half-Heusler HfCoSb in F-43m by r²SCAN+rVV10 → calculated energy band gap 1.30 eV
orthorhombic Fe₃Al₂Si₄ in Cmcm, #63 by DFT-HSE06 → calculated energy band gap 0.00 eV
Mg25Al2O28 in R-3m by DFT-HSE06 → calculated energy band gap 6.31 eV
orthorhombic Pd₂S₃ in Pmmn, #59 by DD-RSH-CAM with spin-orbit coupling → calculated energy band gap 1.47 eV
Ni12Zn9Sn2Ge in Pmmm by DFT-r2SCAN → calculated energy band gap 0.00 eV
tetragonal Co₄VN₅ in I-4, #82 by DFT-r2SCAN → calculated energy band gap 0.00 eV
Sb2Se3 in P-3c1 by r²SCAN+D4 → calculated energy band gap 0.45 eV; vs experiment: Sb2Se3 (Pnma): band gap 1.16 eV (indirect, optical absorption threshold)
orthorhombic Cs₅C₆ in C222₁, #20 by r²SCAN+rVV10 → calculated energy band gap 0.00 eV
kyanite-type Al₂GeO₅ by DFT-HSE06 → calculated energy band gap 5.99 eV
sarcopside-type ferrous phosphate by r²SCAN+U → calculated energy band gap 3.22 eV
triclinic Ba₁₆AgHf₃O₂₄ in P-1, #2 by r²SCAN0 → calculated energy band gap 2.58 eV
rhombohedral CdClF in R-3m, #166 by HSE06+D3 → calculated energy band gap 4.64 eV
orthorhombic Ge₂Si in Cmcm, #63 by DFT-HSE06 → calculated energy band gap 0.72 eV
triclinic BaSr₁₆Zn₇W₈O₄₈ in P-1, #2 by DFT-HSE06 → calculated energy band gap 4.44 eV
tetragonal Cs₄TiO₄ (cesium orthotitanate) in I-4, #82 by DFT-HSE06 → calculated energy band gap 4.12 eV
orthorhombic K₂AgCu₂SeS₂ in Cmcm, #63 by r²SCAN+rVV10 → calculated energy band gap 0.00 eV
trigonal P₂O₅ (phosphorus pentoxide) in P321, #150 by GW (G₀W₀@r²SCAN) → calculated energy band gap 8.18 eV; vs experiment: P2O5 (amorphous): optical gap 8.6 eV (UV absorption edge)
tetragonal Cu₃Ga₃Si₅P₈S₄ in I-4, #82 by DFT-HSE06 → calculated energy band gap 1.96 eV
orthorhombic CuInSe₂ (copper indium diselenide) in Pbam, #55 by r²SCAN+rVV10 → calculated energy band gap 0.19 eV; vs experiment: CuInSe2 (phase not stated): band gap 1.04 eV (bulk)
orthorhombic PrNdF₆ in Pmc2₁, #26 by DFT-r2SCAN (remark: 4f levels left out) → calculated energy band gap 8.52 eV
tetragonal TlInP₂ in I-42d, #122 by DFT-HSE06 → calculated energy band gap 0.41 eV
monoclinic BaZn₃O₄ in P2₁/m, #11 by HSEsol → calculated energy band gap 3.24 eV
monoclinic Sb₂AsSe₂ in C2/m, #12 by DFT-HSE06 → calculated energy band gap 0.36 eV
NbS2Br2 in C2/m by G0W0 with spin-orbit coupling → calculated energy band gap 2.81 eV